{"compound": "intermediate of the gas-phase ligand exchange Ta(N(CH3)2)5 + BH3 → TaH(N(CH3)2)4 + BH2N(CH3)2", "system": "singlet, with both the old and the new bonds", "method": "ωB97M-V//ωB97X-D3(BJ)", "remark": "not checked against measurements", "enthalpy at 298 K with respect to the infinitely separated reactants [kJ mol⁻¹]": -176.1}